DFT results

amorphous SiO2 with 4.1 OH per nm², MoOCl4 adsorbed on a full inhibitor layer of bis(dimethylamino)dimethylsilane (bound by SiMe2(NMe2)2 + H* → SiC4H12N* + C2H7N; 2.1 per nm²), less one molecule per cell,, 1.45 nm² cell, gas at 10 Pa; transition-state theory on optB88-vdW//r2SCAN+rVV10 (remark: not checked against measurements; one patch of a glass that a learned potential made; the adsorbed precursor is ionized, so this holds only at about one per cell; the reference layer relaxed to a lower form; the slab has a lower form; with estimated vibrations); log10 of the equilibrium site occupancy (fraction of sites) by the intact molecule at 400 °C, neglecting reactions -6.2